Simulation summary

| Formula | System | Theory | Position of the slab's highest filled level on the vacuum scale following the reaction and release of any volatile product [eV] | Position of the reacted slab's lowest empty electronic state relative to E_vac after release of any product gas [eV] | μ_after − μ_before for the surface in this step (per cell, outward component, without any gaseous product) [e Å] |
|---|---|---|---|---|---|
| α-cristobalite SiO2(101) with 4.9 single silanols per nm² | reaction O-Si(OH)(OEt)2* + H2O → O-Si(OH)2(OEt)* + EtOH (co-reactant's ligand exchange; following O-H* + Si(OEt)4 → O-Si(OEt)3* + EtOH and then O-Si(OEt)3* + H2O → O-Si(OH)(OEt)2* + EtOH; the grafted Si is bonded to one O of the surface), 1.63 nm² cell | r2SCAN+rVV10 | -7.18 | -1.27 | 0.05 |